First-principles data

Crystal  Symmetry  Case  Theory  Density of states within about 0.4 eV of the Fermi energy [states/eV per atom]
Ti3TaN  Pm-3m  neutral N vacancy, 40-atom cell  r²SCAN  0.672
HgGeSe  P3m1  -  PBEsol+D3(BJ)  0.246